Calculated properties

formula	symmetry	system	functional	remark	result
Na3Ag2AuF6	C2/m	-	HISS+SOC	-	calculated E$_g$ (direct) 4.221 eV
Fr2LiScBr2Cl4	I4/mmm	-	PBEsol	-	ε(0) 26.3
CuSnF$_6$	P-1, No. 2	uniaxial [010] strain of -1.5%	r2SCAN	-	net magnetization 0.12 μ_B/atom
Ni$_8$Sn	I4/mmm, No. 139	(001)-plane biaxial strain: +1.5%	SevenNet-l3i5 (machine-learned potential)	without LO-TO splitting	top zone-centre optical mode 246 cm⁻¹
Li2TaBiO6	R3	+1.5% biaxial strain in the (0001) plane	r2SCAN	-	relative change in the (0001) interplanar spacing -0.977 %
BaFeO3	Pm-3m	-0.75% biaxial strain in the (001) plane	PBEsol+DMFT	-	calculated E$_{gap}$ 0.00 eV
TaGa$_2$Al	I-4m2, No. 119	-	SCAN+rVV10	-	average volume per atom 15.3 A^3/atom
scandium orthoarsenate	P2/c, No. 13	-	HSE06+BSE	-	exciton binding energy (lowest direct state) 0.662 eV; lowest bright exciton energy 4.552 eV; index of refraction at 589 nm (excitons included) 2.167
NaAgAl2S4	I-4	+2% biaxial strain in the (001) plane, other dimensions held	HSE06	without LO-TO splitting	top zone-centre optical mode 427 cm⁻¹
TiTa2CN2	P3m1	on the lattice of TiW2CN2	mBEEF	-	net magnetization 0.11 μ_B/atom
NaLa$_2$TaO$_6$	P2$_1$/c, No. 14	(010)-plane biaxial strain: -1.6%	r2SCAN+SOC	-	average volume per atom 13.6 A^3/atom
SrPtH$_2$	R-3m, No. 166	-	PET-MAD-S 1.6 (machine-learned potential)	-	average volume per atom 16.3 A^3/atom
CaAl$_2$Se$_3$S	Ccc2, No. 37	-	LDA	doubtful: it includes the strain energy of another functional's geometry	CaAl$_2$Se$_4$–CaAl$_2$S$_4$ mixing energy (Cccm endmembers as reference) 8.469 meV atom⁻¹
CaCl2	Fm-3m	-	PET-OMAD-S (machine-learned potential)	-	elastic Debye temperature θ$_D$ 278.4 K
RhPtCu$_4$	P4/mmm, No. 123	-	rev-vdW-DF2	-	average DOS within approximately ±0.2 eV of the Fermi level 0.774 states/eV per atom
Zn$_3$STe$_2$	Cmc2$_1$, No. 36	-	vdW-DF-C09	-	average volume per atom 25.5 A^3/atom